Task: estimate the r2SCAN on HSE06 geometries result for the beryllium–iron complex (Be_Ga–Fe_Ga) in gallium(III) nitride (GaN) (charge 0, spin 3, about C1 symmetry, nucleus: Ga with 4 N at 1.93 to 1.95 Å, 3.16 Å from the atom with the most spin) (remark: a state with opposed spins is lower; not HSE06's ground state).
Answer: C_Q(⁶⁹Ga) 12.5 MHz and spin-up minus spin-down electron count in the atom's Voronoi cell 0.004 electrons

Q: What does r2SCAN on HSE06 geometries give for the iron–magnesium complex (Fe_Ga–Mg_Ga) in β-gallia (C2/m) (charge +1, spin 3/2, on the Ga site with 6 O at a mean 2.00 Å and the Ga site with 6 O at a mean 2.00 Å, about C1 symmetry, nucleus: Ga with 6 O at 1.92 to 2.12 Å, 3.09 Å from the atom with the most spin) (remark: the ground state is unsure)?
A: The C_Q(⁶⁹Ga) is 17.0 MHz and the spin-up minus spin-down electron count in the atom's Voronoi cell is 0.003 electrons.